When GaAlAs2O8 [P-1] is calculated with r2SCAN+rVV10, the mass per unit volume is 5.65 g/cm³, the energy relative to competing phases is 3 meV/atom and the cohesive energy of the solid is 4.94 eV/atom.

We ran r²SCAN on K2In2Se3 [C2/c] (no spin) and found that its mass per unit volume is 3.71 g/cm³ and its cohesive energy of the solid is 3.02 eV/atom.

When KNb8O14 [C2/m] is calculated with r²SCAN, the mass per unit volume is 5.91 g/cm³, the energy relative to competing phases is 8 meV/atom, the cohesive energy of the solid is 6.66 eV/atom and the D(EF) is 0.12 per eV per atom.

We ran r²SCAN on BiSbP6 [P213] and found that its mass per unit volume is 3.06 g/cm³ and its cohesive energy of the solid is 3.06 eV/atom.

When La2O3 [P63mc] is calculated with r²SCAN, the mass per unit volume is 6.49 g/cm³ and the cohesive energy of the solid is 6.83 eV/atom. As measured, La2O3 (P-3m1) has a cohesive energy of 6.98 eV per atom (atomization enthalpy at 298 K, from measured heats, thermochemical cycle). As measured, La2O3 (hexagonal, P-3m1) has a density of 6.565 g/cm³.

When TiP2 [Pnma] is calculated with r²SCAN, the mass per unit volume is 4.28 g/cm³, the cohesive energy of the solid is 4.70 eV/atom and the D(EF) is 0.20 per eV per atom. Measurements on TiP2 (phase not stated) find a density of 4.272 g/cm³ (X-ray).

When Gd3BiO3 [C2/m] is calculated with r²SCAN, the mass per unit volume is 8.81 g/cm³, the energy relative to competing phases is 8 meV/atom and the cohesive energy of the solid is 6.23 eV/atom.

We ran HSE06+D3 on NiTi6S14 [R-3] and found that its mass per unit volume is 3.23 g/cm³ and its energy relative to competing phases is 129 meV/atom.

We ran r2SCAN+rVV10 on Zn2P2S6 [C2/c] and found that its mass per unit volume is 2.89 g/cm³, its energy relative to competing phases is 37 meV/atom and its cohesive energy of the solid is 3.37 eV/atom. Experimentally, Zn2P2S6 (monoclinic, C2/m) has a density of 3.24 g/cm³ (calculated from lattice parameters, X-ray).

When Rb3Pd9Ge4Si2 [Cm] is calculated with r²SCAN, the mass per unit volume is 7.56 g/cm³, the energy relative to competing phases is 33 meV/atom, the cohesive energy of the solid is 4.03 eV/atom and the D(EF) is 0.17 per eV per atom.

We ran r2SCAN+rVV10 on zinc-blende CdSe and found that its mass per unit volume is 5.60 g/cm³, its energy relative to competing phases is -376 meV/atom and its cohesive energy of the solid is 2.74 eV/atom. In experiments on it, the density is 5.66 g/cm³ (zinc blende). In experiments on CdSe (P63mc), the cohesive energy is 484 kJ/mol (heats of formation).

When Ca3Mg2Ge2WO12 [I41/acd] is calculated with r²SCAN, the mass per unit volume is 4.72 g/cm³ and the cohesive energy of the solid is 5.68 eV/atom.

When Hf2TiSn2C2 [R-3m] is calculated with r²SCAN, the mass per unit volume is 9.68 g/cm³, the cohesive energy of the solid is 6.26 eV/atom and the D(EF) is 0.29 per eV per atom.

We ran r²SCAN on K16O7(O2) [I4/mmm] and found that its mass per unit volume is 2.38 g/cm³ and its cohesive energy of the solid is 2.70 eV/atom.

When Cu27Pb2Sn24Sb4 [C2/m] is calculated with r²SCAN, the mass per unit volume is 8.20 g/cm³, the energy relative to competing phases is 37 meV/atom, the cohesive energy of the solid is 3.46 eV/atom and the D(EF) is 0.35 per eV per atom.

We ran r²SCAN on LaSb3O9 [P21/m] and found that its mass per unit volume is 6.40 g/cm³, its energy relative to competing phases is 39 meV/atom and its cohesive energy of the solid is 4.83 eV/atom.

We ran r²SCAN on Be2CdGe5As2Te2 [P-4m2] and found that its mass per unit volume is 5.29 g/cm³, its energy relative to competing phases is 49 meV/atom and its cohesive energy of the solid is 3.40 eV/atom.

We ran r²SCAN on LaPt3Al2 [P6/mmm] and found that its mass per unit volume is 11.87 g/cm³, its energy relative to competing phases is 0 meV/atom, its cohesive energy of the solid is 5.88 eV/atom and its D(EF) is 0.31 per eV per atom.

When La4AsN3 [Pmmn] is calculated with r²SCAN, the mass per unit volume is 5.97 g/cm³ and the cohesive energy of the solid is 5.64 eV/atom.

We ran r²SCAN on tulameenite (FePt2Cu) and found that its mass per unit volume is 15.47 g/cm³, its energy relative to competing phases is 22 meV/atom, its cohesive energy of the solid is 5.27 eV/atom and its D(EF) is 0.29 per eV per atom. Experiment gives it a density of 15.6 g/cm³ (tulameenite, calculated from lattice constants, X-ray cell).

We ran r2SCAN+rVV10 on AgTa3V2O13 [C2] and found that its mass per unit volume is 6.90 g/cm³, its energy relative to competing phases is 49 meV/atom and its cohesive energy of the solid is 6.60 eV/atom.

When HgSe [Pm] is calculated with r2SCAN+rVV10, the mass per unit volume is 7.31 g/cm³, the energy relative to competing phases is 88 meV/atom and the cohesive energy of the solid is 1.89 eV/atom. As measured, HgSe (F-43m) has a cohesive energy of 1.82 eV per atom (298 K). As measured, HgSe (tiemannite, F-43m) has a density of 8.24 g/cm³ (calculated from X-ray cell).

When Y2Pt [Pnma] is calculated with r²SCAN, the mass per unit volume is 8.20 g/cm³, the energy relative to competing phases is -18 meV/atom, the cohesive energy of the solid is 5.64 eV/atom and the D(EF) is 0.93 per eV per atom.

We ran r²SCAN on YMnBi2 [P4/nmm] and found that its mass per unit volume is 8.84 g/cm³, its energy relative to competing phases is 86 meV/atom, its cohesive energy of the solid is 3.48 eV/atom and its D(EF) is 0.22 per eV per atom.